Computed values

## CdHg3S2Te2 (R3m, #160), (11-20) surface plane, 4.4 Å film
HISS results
electron affinity: 3.66 eV

## CdI2-type CoBr2, freestanding sheet, 4 layers
vdW-DF-cx+U+SOC results
electron affinity: 4.53 eV

## radium cadmium antimonide RaCd2Sb2 (P-3m1, #164), (10-11) surface plane, 11.1 Å film
r2SCAN+SOC results
electron affinity: 2.98 eV

## lithium manganese iridium oxide LiMnIrO6 (P312, #149), (11-20) surface plane, 5.0 Å film
DFT (PBEsol) results
remark: doubtful
electron affinity: 6.07 eV

## barium copper oxide Ba3Cu2O5, (010)-cut slab, about 8 Å thick (on the ordered crystal's own axes), with Ca for the outermost Ba
DFT (PBEsol) results
electron affinity: 3.50 eV

## gallium phosphide GaP (P42/mnm, #136), (0 0 1) surface plane, 7.7 Å film
DFT-LDA results
electron affinity: 4.29 eV
measured: GaP (F-43m): electron affinity 4 eV (300 K)

## GaAl4AsSb4 (Imm2, #44), (1 0 0) surface plane, 8.6 Å film
r2SCAN meta-GGA results
electron affinity: 4.04 eV

## NaP, (001) film, about 10 Å thick, with Cs for the outermost Na
HSE06 hybrid DFT results
electron affinity: 0.71 eV